According to DFT (PBEsol), MoSi2 (C11b), (103)[010] symmetric tilt GB, Ti on Si site (solute concentration at the boundary of 1 atom/0.99 nm²) (remark: not checked against measurements) has a min E_seg vs. substitutional solute in bulk MoSi2 (E_seg < 0: segregation favored) of -1.45 eV.